crystal  case  method  remark  result
InGaZnO4 quenched into the amorphous state at 270 K ps⁻¹  O atom (bonded to 2 In and 1 Zn; 3.43 Å from the defect) at interstitial H (charge -1; as H on metal; nearest metals Zn at 1.7 Å, Zn at 1.7 Å, Zn at 2.4 Å, Zn at 2.5 Å and Zn at 3.0 Å)  LAK on r2SCAN geometries  such values missed their lab check; a learned potential made the glass; usually not the lowest form at this charge  quadrupole coupling C_Q of ¹⁷O 5.16 MHz
a-In–Ga–Zn–O with cation ratio In:Ga:Zn = 2:1:1  O atom (bonded to 2 In and 1 Ga; 3.50 Å from the defect) at an O vacancy (charge +2; the missing O was bonded to 2 In and 1 Zn; nearest metals In at 2.2 Å, Zn at 2.4 Å, In at 2.4 Å, In at 3.1 Å and Zn at 3.2 Å)  LAK on r2SCAN geometries  such values missed their lab check; a learned potential made the glass  quadrupole coupling C_Q of ¹⁷O 5.25 MHz
a-In–Ga–Zn–O with cation ratio In:Ga:Zn = 1:3:2  O atom (bonded to 1 In, 1 Ga and 1 Zn at 1.83 to 2.09 Å), pristine, quenched model 3  DFT (r2SCAN)  such values missed their lab check; a learned potential made the glass  quadrupole coupling C_Q of ¹⁷O 5.25 MHz; field-gradient asymmetry η 0.31
a-In–Ga–Zn–O with cation ratio In:Ga:Zn = 2:1:2  O atom (neighbours Zn at 2.02 Å (which has 3 O), In at 2.19 Å (6 O), In at 2.22 Å (5 O), In at 2.24 Å (6 O); 3.19 Å from the defect) at interstitial H (charge -1; as H on metal; nearest metals Zn at 1.6 Å, Ga at 1.8 Å, In at 3.0 Å, Zn at 3.5 Å and In at 3.5 Å)  LAK on r2SCAN geometries  such values missed their lab check; a learned potential made the glass; usually not the lowest form at this charge; includes a lasting rearrangement of the glass  quadrupole coupling C_Q of ¹⁷O 1.88 MHz; field-gradient asymmetry η 0.67